Compound & Symmetry & System & Functional & Remark & Surface energy [J/m2] \\
\hline
Pd$_{7}$CuP$_{2}$ & I4/mmm, No. 139 & (100) face, 7.8 Å thick layer & DFT-LDA & doubtful: it includes the strain energy of another functional's geometry & 1.70 \\
Pd$_{6}$CuAl$_{2}$ & Fmmm, No. 69 & (001) face, 6.1 Å thick layer & PET-MAD-S 1.6 (machine-learned potential) & - & 1.64 \\
SbTeSe & C2/m & (100) surface, 6.3 Å film & HSE12s & doubtful: it includes the strain energy of another functional's geometry & 0.20 \\
In$_{4}$AlN$_{2}$As$_{3}$ & R3m, No. 160 & (11$\bar{2}$0) face, 7.8 Å thick layer & r2SCAN+rVV10 & - & 0.57 \\
LaNiAgSi$_{2}$ & P4/nmm, No. 129 & (100) face, 6.3 Å thick layer & PET-OMat-S (machine-learned potential) & - & 1.25 \\
Co$_{3}$Pd$_{2}$Ni$_{3}$ & R3m, No. 160 & (11$\bar{2}$0) face, 3.8 Å thick layer & DFT (PBEsol) & - & 2.35 \\
rubidium fluorosilicate & Fm$\bar{3}$m, No. 225 & (110) face, 5.9 Å thick layer & optB88-vdW & doubtful: it includes the strain energy of another functional's geometry & 0.35 \\
Mg$_{6}$Si$_{2}$N & Fm$\bar{3}$m, No. 225 & (111) face, 9.8 Å thick layer & DFT (PBEsol) & - & 0.83 \\